First-principles data

r²SCAN gives Ac3Mg2VO9 (space group P-3m1, #164) a mean Mg Bader volume of 4.2 Å³, a mean Ac Bader volume of 20.0 Å³, a mean V Bader volume of 6.0 Å³ and a mean O Bader volume of 12.4 Å³.

r²SCAN gives SrMg10Zn2 (space group Fmmm, #69) a single-crystal elastic constant C11 of 65.6 GPa, a single-crystal elastic constant C12 of 25.2 GPa, a single-crystal elastic constant C13 of 25.1 GPa, a single-crystal elastic constant C22 of 75.0 GPa, a single-crystal elastic constant C23 of 25.7 GPa and a single-crystal elastic constant C33 of 65.1 GPa.